{"compound": "K2Li3InO4", "space_group": "P-1", "method": "r²SCAN", "volume [Å³ per atom]": 13.4}